Crystal & Symmetry & System & Method & Remark & Result & experiment \\
\hline
Tl$_{3}$AsSe$_{3}$ & R3m & at 3 gigapascals & HSE06@PBE & - & calculated bandgap 0.63 eV & Tl3AsSe3 (R3m) at ambient pressure: band gap = 1.3 eV \\
Cu3Bi2PS6 & P-3m1 & - & LDA & - & calculated bandgap 0.00 eV & - \\
GeSe$_{2}$ & P6$_{3}$/mmc & - & r²SCAN & - & calculated bandgap 0.00 eV & GeSe2 (amorphous): optical gap = 2.24 eV (298 K, approximate) \\
L12 PdCu3 & Pm-3m & -4.5% biaxial strain in the (001) plane & MEAM (force field) & - & energy relative to the unstrained structure 26.07 meV per atom; direction-averaged in-plane stress σ$_{ip}$ (positive for tension) -8.566 GPa & - \\
β-LiPb & Pm$\bar{3}$m & - & PBE & - & volumetric mass density 7.852 g cm⁻³; mean NN distance 3.087 angstrom; lattice parameter a 3.564 angstrom; ⟨d⟩ from the Pb site to its 8 NNs 3.087 angstrom & a = 3.52 Å (CsCl type) \\
Ge$_{4}$C & I$\bar{4}$m2 & - & PBEsol & - & lowest zone-center optical phonon frequency (negative if imaginary) 57.74 1/cm & - \\
trigonal ordered ReS0.75Te1.25 & P3m1, no. 156 & - & rVV10 & - & elastic stiffness coefficient c$_{33}$ 55.99 GPa; elastic stiffness coefficient c$_{44}$ 10.17 GPa & - \\
BaSrZrSnO6 & Pmmm & - & MACE-MPA-0 (machine-learned potential) & - & lowest zone-center optical phonon frequency (negative if imaginary) -80.06 1/cm & - \\
AgWP$_{2}$Se$_{6}$ & C2 & - & rev-vdW-DF2 & - & volumetric mass density 5.707 g cm⁻³; mean NN distance 2.325 angstrom; lattice parameter a 7.354 angstrom; cell length b 10.57 angstrom; unit-cell parameter c 6.837 angstrom; angle between the a and c axes of the conventional cell 115.0 degrees & - \\
ordered In$_{0.25}$Ga$_{0.25}$Al$_{0.5}$Sb & Pmm2 & - & r²SCAN & - & lowest zone-center optical phonon frequency (negative if imaginary) 47.00 1/cm & - \\
Fe2Pt & I4/mmm & - & MACE-MPA-0 (machine-learned potential) & - & formation enthalpy -0.12 eV per atom & - \\
LaB6 & Pm-3m & - & SevenNet-l3i5 (machine-learned potential) & - & lowest zone-center optical phonon frequency (negative if imaginary) 126.7 1/cm & - \\
wurtzite AlP & - & - & GW (G0W0 from PBE) & - & calculated lowest direct band-gap energy E$_{dir}$ 3.302 eV & AlP (cubic, F-43m): smallest direct gap = 3.6 eV (4.2 K, at Γ point) \\
C$_{3}$GeSi$_{6}$ & R3m & - & PBEsol & - & volumetric mass density 3.329 g cm⁻³; mean NN distance 1.963 angstrom; lattice parameter a 3.316 angstrom; unit-cell parameter c 43.56 angstrom; ⟨d⟩ from the C site to its 4 NNs 1.977 angstrom & - \\
CoNi$_{3}$Si$_{4}$ & Pm & - & PBE & - & electronic density of states near the Fermi level (within about 0.2 eV) 0.292 states/eV per atom & - \\
ordered Mg$_{0.5}$Zn$_{0.5}$Se & P6$_{3}$mc & under biaxial strain of +3.6% in the (0001) plane, other dimensions fixed & HSE06@PBE & - & calculated lowest direct band-gap energy E$_{dir}$ 2.083 eV & - \\
PdCuCoSn & P3m1 & - & PET-OMat-S (machine-learned potential) & without LO-TO splitting & highest optical phonon frequency at Γ 269 1/cm & - \\
InTe & - & 2D sheet & LAK & - & EA 3.95 eV & - \\
BaAl4 & I4/mmm & -4.5% biaxial strain in the (100) plane & PET-MAD-S 1.6 (machine-learned potential) & - & average volume per atom 22.2 Å3/atom & - \\
kappa-Al$_{2}$O$_{3}$ & - & +1% equibiaxial strain in (001) & rigid-ion Morse (force field) & - & energy relative to the unstrained structure 2.443 meV per atom; direction-averaged in-plane stress σ$_{ip}$ (positive for tension) 4.450 GPa & - \\
ordered GaP$_{0.25}$Sb$_{0.75}$ & P$\bar{4}$3m & - & PBEsol & doubtful & electronic density of states near the Fermi level (within about 0.2 eV) 0.019 states/eV per atom & - \\
BaSrH4 & P4/mmm & - & LDA & - & formation enthalpy -0.71 eV per atom & - \\
VCoSi & F$\bar{4}$3m & - & PET-OMat-S+D3(BJ) (machine-learned potential) & - & bulk elastic modulus 192 GPa & - \\
ordered In$_{0.25}$Ga$_{0.75}$N & Cm & +1% equibiaxial strain in (100) & PBE & - & average volume per atom 13.0 Å3/atom & - \\
Sc2InGaSe6 & R3 & - & MACE-MPA-0 (machine-learned potential) & - & elastic stiffness coefficient c$_{44}$ 15.72 GPa & - \\
ordered K$_{0.5}$Li$_{0.5}$TaO$_{3}$ & Pmm2 & +1.6% axial strain in the [010] direction & PBE & - & average volume per atom 13.1 Å3/atom & - \\
Ti$_{2}$VCN$_{2}$ & P$\bar{3}$m1 & - & PET-OMat-S (machine-learned potential) & - & average volume per atom 9.5 Å3/atom & - \\
La$_{2}$Pd$_{2}$ZnSn & Pc & - & vdW-DF & - & electronic density of states near the Fermi level (within about 0.4 eV) 0.693 states/eV per atom & - \\
LaZnAsO & P4/nmm & at 4 GPa & PET-OMat-S (machine-learned potential) & - & average volume per atom 18.3 Å3/atom & - \\
La$_{4}$Y$_{2}$O$_{9}$ & R3 & +1% equibiaxial strain in (0001) & MACE-MPA-0 (machine-learned potential) & - & lowest zone-center optical phonon frequency (negative if imaginary) 72.47 1/cm & - \\
Mo$_{3}$InTe$_{3}$ & P6$_{3}$/m & - & PET-OMAD-S (machine-learned potential) & - & Voigt–Reuss–Hill shear modulus 23.04 GPa; Young's modulus E in the Hill approximation 57.32 GPa; elastic stiffness coefficient c$_{11}$ 46.19 GPa; elastic stiffness coefficient c$_{12}$ 20.06 GPa; elastic stiffness coefficient c$_{13}$ 18.79 GPa; elastic stiffness coefficient c$_{33}$ 176.8 GPa & - \\
KLaHf$_{2}$O$_{6}$ & Pmm2 & - & PBEsol & - & lattice parameter a 4.064 angstrom; cell length b 8.219 angstrom; unit-cell parameter c 4.083 angstrom; volumetric mass density 7.681 g cm⁻³; mean NN distance 2.173 angstrom & - \\